First-principles data

| formula | space group | system | method | remark | result |
|---|---|---|---|---|---|
| clean Si(001)-2×1, strained by +1.5% in its plane | - | reaction Te (adatom) + Si (top layer) → Te (top layer) + Si (adatom) (an adatom's exchange into the top layer), 2.44 nm² cell | r2SCAN+rVV10 | a bare dimer is flat rather than buckled in some state; on this stretched face a flat dimer may be lower | zero-point correction to the reaction energy -0.03 eV |
| SiH3Cl on Si-terminated h-MoSi2(10-11) | - | - | optB88-vdW//rev-vdW-DF2 | the same calculation in rev-vdW-DF2 missed its lab check | adsorption energy (negative if bound) -0.41 eV; formation energy (against SiH4(g), HCl(g) and H2(g)) -1.20 eV |
| CaPt5 | P6/mmm | r2SCAN structure | r2SCAN + SOC + Boltzmann transport with a constant mean free path | not checked against measurements | transverse orbital magnetoresistance Δρ/ρ (averaged over three axes, with field times mean free path at 100 T nm) 1.6 %; transverse orbital magnetoresistance Δρ/ρ (averaged over three axes, with field times mean free path at 1000 T nm) 45 %; longitudinal orbital magnetoresistance Δρ/ρ (averaged over three axes, with field times mean free path at 100 T nm) 0.51 %; longitudinal orbital magnetoresistance Δρ/ρ (averaged over three axes, with field times mean free path at 1000 T nm) 10 % |
| amorphous SiO2 with 4.1 Si-CH3 groups/nm² | - | S atom (in a molecule with no bond to the surface; bonded to 3 O and C) of intact adsorbed MeSO3H, adsorption density 0.69 nm⁻² | r2SCAN on r2SCAN+rVV10 geometries | one small patch, and a learned potential made the glass | Bader charge of S (ground state) 3.17 e; Bader charge of S (with the core hole, counting its charge) 2.34 e; adsorbate's gain of Bader electrons with the core hole (which overstates the charge transfer) 0.08 |